GdPdBi in P42/mmc by PET-OMat-S (machine-learned potential) => relative energy vs. F-43m ordering 319.3 meV atom⁻¹
Cr₃NbC₄ in Pm-3m, cubic, ε_biax = -1% in the (001) plane by DFT-PBEsol => magnetic moment per atom 0.31 μ_B/atom
ZnPb₅Se₅Te in P3, trigonal by DFT-r2SCAN => formation enthalpy -0.51 eV/atom
TaTi₃C₃ in Cmcm, orthorhombic by GFN1-xTB (tight binding) => mean atomic volume 10.4 Å3/atom
AlBiAg₂Se₄ in C2/m, monoclinic by DFT-r2SCAN => mean atomic volume 22.4 Å3/atom
ZnCs₂Si in Cmcm, orthorhombic, ε_biax = -3% in the (001) plane by HSEsol+SOC => calculated bandgap 1.03 eV
CrLaCl₂F₄ in I4/mmm, tetragonal, AFM, alternating (101) planes by PBEsol+U => magnetic moment per atom 0.00 μ_B/atom
In₅N₂Sb₃ in Imm2, orthorhombic by v2-sregTM => electronic density of states near the Fermi level (within about 0.2 eV) 0.258 states/eV per atom
Al₄NiRh₂ in R-3m, rhombohedral, ε_biax = -4.5% in the (0001) plane by DFT-PBEsol => electronic density of states near the Fermi level (within about 0.2 eV) 0.260 states/eV per atom, strain energy 56.28 meV atom⁻¹, half-trace of the in-plane stress tensor (compression negative) -14.26 GPa
Ni4AuIn in C2/m by MACE-MPA-0 (machine-learned potential) => mean atomic volume 13.6 Å3/atom
Ti₂LaBaN₅ in P4/mmm, tetragonal, +1% [001] uniaxial strain by DFT (LDA) => electronic density of states near the Fermi level (within about 0.2 eV) 0.610 states/eV per atom
CaLiCl₃ in Cmc2₁, orthorhombic, +2.25% [001]/[010] shear strain by HSE06+D3 => avg. NN distance rNN 2.459 Å, shortest bond length from Cl to its first coordination sphere 2.349 Å, distance from chlorine to the furthest atom in its first coordination sphere 2.769 Å